DFT results

## single Cu adatom on one layer of pseudomorphic Ag on Ru(0001)
r2SCAN+rVV10 results
remark: this method missed its lab check on metal adatoms; the added element's arrangement is assumed
Eb of the adatom relative to the free atom (negative = bound): -2.833 eV

## single Mo adatom on Ta_1ML/Mo(110) (pseudomorphic)
DFT-PBEsol results
remark: the same calculation in r2SCAN+rVV10 missed its lab check on metal adatoms; the added element's arrangement is assumed
Eb of the adatom relative to the free atom (negative = bound): -5.296 eV